DFT results

crystal, case, method, remark, result
"NH3 adsorbed on GaN(0001), with NH2 on three in four of the top Ga atoms and NH3 on the rest", "coverage 0.95 × 10¹⁴ cm⁻², molecular state", RPBE-D3//r2SCAN+rVV10, not checked against measurements; the slab has an unscreened polarization field, adsorption energy E_ads (negative = exothermic) -0.22 eV
Ru(PhEt)(chd) adsorbed on Ru(0001) precovered with 3.8 NH per nm², "1.59 nm² cell, PhEt: ethylbenzene, chd: 1,3-cyclohexadiene", rev-vdW-DF2, this method missed its lab check on clean surfaces, E_ads (negative if bound) -1.31 eV; shift in adsorption energy vs. the clean surface (positive if weaker) 0.63 eV
atomic F adsorbed on Si-terminated IrSi(011) (axes b < a < c) precovered with 5.7 F per nm², cell cross-section 1.57 nm^2, RPBE//rev-vdW-DF2, the same calculation in rev-vdW-DF2 missed its lab check on clean surfaces; the surface itself rearranges; an adsorbed state may be short-lived, E_ads (negative if bound) -3.82 eV; shift in adsorption energy vs. the clean surface (positive if weaker) 1.28 eV
"atomic F adsorbed on fluorinated bixbyite In2O3(111), with 10.1 F per nm²", surface coverage 0.56 /nm², r2SCAN+rVV10, "not checked against measurements; the gap nearly closes, so it's sensitive to the cell and method; one of several forms of this termination; a bond of the surface opens", adsorption energy E_ads (negative = exothermic) -1.88 eV; adsorption energy with respect to 1/2 F2(g) -1.02 eV
CH4 adsorbed on bare Cu2O(111), "coverage 0.81 per nm², intact", ωB97M-V//r2SCAN+rVV10, "distant slab atoms move, so it may depend on the cell's size; the surface is metastable, as it has a lower form", adsorption energy E_ads (negative = exothermic) -0.43 eV
SiHI3 adsorbed on Ni/Si-terminated NiSi(111), -, RPBE//rev-vdW-DF2, the same calculation in rev-vdW-DF2 missed its lab check, "E_ads (negative if bound) 0.27 eV; formation energy E_f with respect to gaseous HI, SiH4 and H2 -1.54 eV"
"atomic O adsorbed on hydroxylated wurtzite ZnO(10-10), with 3.0 terminal OH, 3.0 bridging OH and 3.0 H2O per nm²", surface coverage 0.75 /nm², HSE06-D3//r2SCAN+rVV10, "not checked against measurements; at best metastable, as a reacted form is lower in r2SCAN+rVV10; a bond of the surface opens", adsorption energy E_ads (negative = exothermic) -1.60 eV; adsorption energy with respect to 1/2 O2(g) 1.12 eV
aniline adsorbed on bare monoclinic WO3(001), "coverage 0.92 × 10¹⁴ cm⁻², molecular state", rev-vdW-DF2//r2SCAN+rVV10, -, adsorption energy E_ads (negative = exothermic) -1.35 eV
AlCl3 adsorbed on the hydroxylated (110) surface of rutile SnO2 carrying 4.7 terminal and 4.7 bridging OH per nm², "coverage 0.78 × 10¹⁴ cm⁻², molecular state", RPA+rSE@PBEsol//r2SCAN+rVV10, "not checked against measurements; depends on the slab's thickness; counts from the monomer, though the vapour can be largely dimers; a bond of the surface opens", adsorption energy E_ads (negative = exothermic) -2.08 eV
H2S adsorbed on the clean β-Ga2O3(010) surface, "coverage 0.73 × 10¹⁴ cm⁻², molecular state", RPA@PBEsol//r2SCAN+rVV10, "the surface is metastable, as it has a lower form; at best metastable, as a reacted form is lower in r2SCAN+rVV10", adsorption energy E_ads (negative = exothermic) -0.75 eV
WF6(ads) on bare monoclinic-phase HfO2(001), "coverage 0.95 × 10¹⁴ cm⁻², molecular state", rev-vdW-DF2//r2SCAN+rVV10, "not checked against measurements; the surface is metastable, as it has a lower form; at best metastable, as a reacted form is lower in r2SCAN+rVV10; a bond of the surface opens", adsorption energy E_ads (negative = exothermic) -2.87 eV
SiCl4 adsorbed on Si/Ti-terminated C54-TiSi2(131) (axes a < b < c), -, r2SCAN+rVV10//rev-vdW-DF2, the same calculation in rev-vdW-DF2 missed its lab check, "E_ads (negative if bound) -0.83 eV; formation energy E_f with respect to gaseous HCl, SiH4 and H2 -4.15 eV"
HfCl4 adsorbed on fluorinated bixbyite Y2O3(111) with 3.1 bridging F per nm², "coverage 0.52 × 10¹⁴ cm⁻², molecular state", HSE06-D3//r2SCAN+rVV10, "not checked against measurements; partly dissociated, with a bond stretched by over 18%", adsorption energy E_ads (negative = exothermic) -3.42 eV
BCl3 adsorbed on Mo(321) precovered with 23.4 B per nm², 1.11 nm² cell, rev-vdW-DF2, this method missed its lab check on clean surfaces; the surface itself rearranges; the layer rearranges into a lower form than its reference; an adsorbed state may be short-lived; the layer has a lower arrangement that the search missed, E_ads (negative if bound) -0.94 eV; shift in adsorption energy vs. the clean surface (positive if weaker) 1.42 eV
"OH adsorbed on hydroxylated α-Al2O3(0001), with 15.3 bridging OH per nm²", "coverage 0.73 × 10¹⁴ cm⁻², molecular state", ωB97M-V//r2SCAN+rVV10, "not checked against measurements; at best metastable, as a reacted form is lower in r2SCAN+rVV10", adsorption energy E_ads (negative = exothermic) -0.50 eV
CH3CCH adsorbed on Si-terminated TaSi2(10-12), -, RPBE//rev-vdW-DF2, the same calculation in rev-vdW-DF2 missed its lab check, E_ads (negative if bound) -1.66 eV; E_form using CH4 gas and H2 gas as references 3.31 eV
atomic O adsorbed on α-cristobalite SiO2(101) with 4.9 NH2 per nm², surface coverage 0.61 /nm², rev-vdW-DF2//r2SCAN+rVV10, "not checked against measurements; the surface is metastable, as it has a lower form; at best metastable, as a reacted form is lower in r2SCAN+rVV10", adsorption energy E_ads (negative = exothermic) -2.40 eV; adsorption energy with respect to 1/2 O2(g) 0.69 eV
HF adsorbed on bare β-Si3N4(10-10), "coverage 0.76 per nm², intact", RPBE-D3//r2SCAN+rVV10, "not checked against measurements; at best metastable, as a reacted form is lower in r2SCAN+rVV10", adsorption energy E_ads (negative = exothermic) -0.48 eV
H2O adsorbate on the Si termination of CoSi2(111) with an existing SiCl adlayer (5.4 SiCl nm⁻²), cell cross-section 1.12 nm^2, optB88-vdW//rev-vdW-DF2, the same calculation in rev-vdW-DF2 missed its lab check on clean surfaces, E_ads (negative if bound) -0.48 eV; shift in adsorption energy vs. the clean surface (positive if weaker) -0.16 eV
"AlCl3 on O-terminated TiN(111), with 1 ML O in the next-layer N sites and 1/3 of the O atoms capped by H", "coverage 1.08 × 10¹⁴ cm⁻², molecular state", r2SCAN+rVV10 in VASP, "not checked against measurements; an idealized termination; counts from the monomer, though the vapour can be largely dimers", adsorption energy E_ads (negative = exothermic) -2.57 eV
"acetone adsorbed on Co(0001), with a full layer of H in fcc hollows", "coverage 1.19 × 10¹⁴ cm⁻², molecular state", r2SCAN+rVV10, "not checked against measurements; at best metastable, as a reacted form is lower in r2SCAN+rVV10", adsorption energy E_ads (negative = exothermic) -0.39 eV
"NH3 on OH/H-terminated GaAs(110), one OH per top Ga and one H per top As", "coverage 0.74 × 10¹⁴ cm⁻², molecular state", RPBE-D3//r2SCAN+rVV10, "not checked against measurements; the surface is metastable, as it has a lower form; at best metastable, as a reacted form is lower in r2SCAN+rVV10; a bond of the surface opens", adsorption energy E_ads (negative = exothermic) -0.60 eV
"C2H6 adsorbed on AlN(0001), with NH2 on three in four of the top Al atoms and NH3 on the rest", "coverage 1.00 per nm², intact", ωB97M-V//r2SCAN+rVV10, not checked against measurements; the slab has an unscreened polarization field, adsorption energy E_ads (negative = exothermic) -0.23 eV
"AlMe2Cl adsorbed on Si(100)-(2×1), with one OH and one H on each dimer, and every OH on the same side of the row", "coverage 0.85 × 10¹⁴ cm⁻², molecular state", RPA+rSE@PBEsol//r2SCAN+rVV10, "not checked against measurements; counts from the monomer, though the vapour can be largely dimers", adsorption energy E_ads (negative = exothermic) -1.61 eV